Computed values

TaPd2 [Immm], -1.5% biaxial strain in the (100) plane / r2SCAN meta-GGA / longest distance from Ta to its first shell of neighbours: 2.935 Å / strain normal to the (100) plane: 2.066 %